First-principles data

Cd5CrNi2O8 (P4/mmm), lattice parameters set to Mg5CrNi2O8 values / DFT (r2SCAN) / density of states within about 0.4 eV of the Fermi energy: 0.157 states/eV per atom / spin polarization P close to the Fermi level: -55.90 % / largest atomic spin magnetic moment: 3.001 μ_B
MgCd4S3Se2 (C2/m) / PET-OMat-S (machine-learned potential) / min. optical phonon freq. at Γ (imag. as negative): 53.43 1/cm
Ir7Ga (Fm-3m) / hybrid DFT (HSE06) / longitudinal sound velocity vl (polycrystalline): 5.505 km/s / vt (polycrystal): 3.156 km/s / elastic Debye temperature θD: 433.1 K
Ta2MoGe2Si4 (C2), at 9 GPa / DFT (PBEsol) / density of states within about 0.2 eV of the Fermi energy: 0.321 states/eV per atom